We ran r2SCAN+D4 on TiMoS [P4/nmm] and found that its plasmonic quality factor −ε1/ε2 at 633 nm is 0.00, its reflectance R at λ = 633 nm is 49 %, its solar absorptivity of a planar surface is 46 % and its visible light transmittance of a film 10 nm thick is 22 %.
When CaHf2N3 [#194] (wavelength: 633, thickness: 10) is calculated with GGA-PBEsol, the CIELAB chroma is 28, the solar absorptivity of a planar surface is 56 %, the visible light transmittance of a film 10 nm thick is 76 %, the width of the photon-energy range with indefinite permittivity is 0.04 eV and the reflectance difference between polarizations at 633 nm is 3 points.